{"compound": "strontium cobalt fluoride SrCoF5", "space_group": "#15", "system": "(110)-oriented surface, terminated by F over F and F and, on the other side, terminated by F over F and Sr", "method": "r2SCAN+U", "mean surface energy [J/m²]": 0.61, "filled surface states above valence top [eV]": 0.37, "mean tensile surface stress averaged over directions [N/m]": 0.0}
{"compound": "orthorhombic CsCaI3", "space_group": "#62", "system": "(010)-oriented surface, terminated by CsI over I and, on the other side, terminated by I over Ca", "method": "r2SCAN+rVV10", "mean surface energy [J/m²]": 0.24, "mean tensile surface stress averaged over directions [N/m]": 0.3}
{"compound": "intermetallic Mn2CoSn3", "space_group": "#65", "system": "(110)-oriented surface, terminated by Sn over MnCo and, on the other side, terminated by MnSn over Sn", "method": "r²SCAN", "mean surface energy [J/m²]": 0.92, "mean tensile surface stress averaged over directions [N/m]": 1.0}
{"compound": "intermetallic Y2Mg17", "space_group": "#166", "system": "(01-12)-oriented surface, terminated by 3 Mg over 3 Mg and 3 Mg and, on the other side, terminated by 3 Mg over 3 Mg and Y", "method": "r²SCAN", "mean surface energy [J/m²]": 0.89, "mean tensile surface stress averaged over directions [N/m]": 0.4}